Computed values

PBEsol run on anatase TiO2 with 1 Sc for Ti and 1 Ta for Ti in 8 formula units, lowest arrangement found, stress-free, space group P-42m, the ideal anatase cell's axes a ≤ b (remark: not checked against measurements) finished: unit-cell edge length a = 3.806 Å, unit-cell edge length b = 3.806 Å, c-axis lattice constant = 9.730 Å, volume per formula unit = 35.24 Å3
HSE06 ΔSCF on r2SCAN+rVV10 geometries run on clean m-HfO2(-111), C atom (bonded to 2 H, C and Al; C-C 1.54 Å, C-Al 1.98 Å) of intact adsorbed AlEt3, θ = 0.76 nm⁻² (remark: its lab check passed, but had no case like this) finished: C 1s XPS peak position on a binding-energy scale zeroed at the adsorbate-free surface's vacuum level and calibrated with one measured line = 288.15 eV